First-principles data

formula	system	functional	remark	energy of reactive adsorption from the gas phase, negative for exothermic adsorption [eV]
SiH₃ on α-cristobalite SiO₂(101) with 2.4 trimethylsiloxy and 2.4 OH groups per nm²	coverage 0.61 per nm², reacted: split into SiCH5 (with CH3 from the surface, unbound) and H (on Si), 1 Si-H bond opened	HSE06-D3//r2SCAN+rVV10	not checked against measurements; one of several forms of this termination; other products may be lower	-0.32
H₂Se on bare CoSi₂(111) terminated by a Si-Co-Si trilayer	coverage 0.91 per nm², reacted: split into SeH (on Co and Si) and H (on Co), 1 Se-H bond opened	r2SCAN+rVV10	not checked against measurements; other products may be lower	-2.26
H₂S* on bixbyite Y₂O₃(111) fluorinated with 3.1 bridging F per nm²	coverage 0.52 per nm², reacted: split into SH (on Y) and H (on O), 1 S-H bond opened	rev-vdW-DF2//r2SCAN+rVV10	not checked against measurements; other products may be lower	-1.66
H2Se adsorbed on hydroxylated monoclinic ZrO2(-111), with 4.5 bridging OH per nm²	coverage 0.75 per nm², reacted: split into SeH (on Zr) and H (on O), 1 Se-H bond opened	HSE06-D3//r2SCAN+rVV10	not checked against measurements; other products may be lower	-1.57
HBr adsorbed on the clean Ir(111) surface	coverage 0.98 per nm², reacted: split into Br (on Ir) and H (on Ir), 1 Br-H bond opened	rev-vdW-DF2	the same calculation in r2SCAN+rVV10 missed its lab check; other products may be lower	-1.77
butanal adsorbed on Si(100)-(2×1), with one Cl on each dimer atom	coverage 0.85 per nm², reacted: its O on 1 Si, 1 of its C on 1 Si, inserted into a surface bond, and in the surface 1 Si-Si bond opened	ωB97M-V//r2SCAN+rVV10	not checked against measurements; other products may be lower	-1.42
AlMe3 adsorbed on amorphous Al2O3 with 7.2 OH per nm²	coverage 0.90 per nm², reacted: split into AlC2H6 (on O) and CH3 (on Al), 1 Al-C bond opened	r2SCAN+rVV10	not checked against measurements; one small patch, and a learned potential made the glass; counts from the monomer, though the vapour can be largely dimers; the surface is metastable, as it has a lower form; other products may be lower	-1.95
HCl on an unpassivated Ge(100) wafer surface, p(2×2) with buckled dimers	coverage 0.78 per nm², reacted: split into Cl (on Ge) and H (on Ge), 1 Cl-H bond opened	rev-vdW-DF2//r2SCAN+rVV10	the same calculation in r2SCAN+rVV10 missed its lab check; other products may be lower	-1.60
SiH3(NMe2) adsorbed on bare AlN(10-10)	coverage 1.08 per nm², reacted: split into SiC2H8N (on Al and N) and H (on Al), 1 Si-H bond opened	ωB97M-V//r2SCAN+rVV10	not checked against measurements; other products may be lower	-4.16
H₂S on the (0001) face of hydroxylated hexagonal La₂O₃ with 10.0 OH/nm²	coverage 0.83 per nm², reacted: split into SH (on La) and H (on O), 1 S-H bond opened	ωB97M-V//r2SCAN+rVV10	not checked against measurements; one of several forms of this termination; the surface is metastable, as it has a lower form; other products may be lower	-1.28
MeSO3H adsorbed on bare W(110)	coverage 0.88 per nm², reacted: split into CH3SO2 (on W) and OH (on W), 1 S-O bond opened	rev-vdW-DF2	the same calculation in r2SCAN+rVV10 missed its lab check; other products may be lower	-4.23
ZnMe2 adsorbed on bare β-Ga2O3(010)	coverage 0.73 per nm², reacted: split into ZnCH3 (on O) and CH3 (on Ga), 1 Zn-C bond opened	RPBE-D3//r2SCAN+rVV10	not checked against measurements; the surface is metastable, as it has a lower form; other products may be lower	-2.49
adsorbed SiH₄ on rutile GeO₂(110) after fluorination to 5.6 terminal plus 5.6 bridging F per nm²	coverage 0.93 per nm², reacted: split into SiH2F2 (with F2 from the surface, unbound) and H2 (unbound), 2 Si-H bonds opened and 1 H-H bond formed	r2SCAN+rVV10	not checked against measurements; electrons probably enter the slab's conduction band, so it's sensitive to the cell and method; depends on the slab's thickness; other products may be lower	-0.16
Ge₂H₆ adsorbed on the clean Cu(111) surface	coverage 1.14 per nm², reacted: split into Ge2H5 (on Cu) and H (on Cu), 1 Ge-H bond opened	vdW-DF2	the same calculation in r2SCAN+rVV10 missed its lab check; other products may be lower	-0.33
F2 adsorbed on hydroxylated monoclinic HfO2(-111), with 2.3 terminal OH, 2.3 bridging OH and 2.3 H2O per nm²	coverage 0.76 per nm², reacted: split into 2 × F (on Hf), 1 F-F bond opened	ωB97M-V//r2SCAN+rVV10	not checked against measurements; other products may be lower	-3.90
(benzene)(1,3-cyclohexadiene)ruthenium adsorbed on bare RuAl(110)	coverage 1.00 per nm², reacted: split into RuC12H13 (on Al and Ru) and H (on Ru), 3 Ru-C and 1 C-H bonds opened	r2SCAN+rVV10	this method missed its lab check; other products may be lower	-3.42